Computed values

crystal  space group  system  theory  remark  3D percolation barrier for vacancy-mediated O migration [eV]
tetragonal Be3ZnO4  I-42m  -  r2SCAN (on a learned potential's structures, which DFT didn't relax again where its forces were small, with any size correction from that potential's own relaxations)  -  1.79
bismuth iron garnet (Fe5Bi3O12)  -  ion: O, by: vacancy, directions: 3  r2SCAN+U (on a learned potential's structures, which DFT didn't relax again where its forces were small, with any size correction from that potential's own relaxations)  here with no correction for the supercell's size  0.60
Sr3La3Zn2RuO12  Cm  -  r2SCAN (on a learned potential's structures, which DFT didn't relax again where its forces were small, with any size correction from that potential's own relaxations)  here with no correction for the supercell's size  1.90
orthorhombic Sc2Cu2O5  Pna21  -  r2SCAN+U (on a learned potential's structures, which DFT didn't relax again where its forces were small, with any size correction from that potential's own relaxations)  here with no correction for the supercell's size  2.23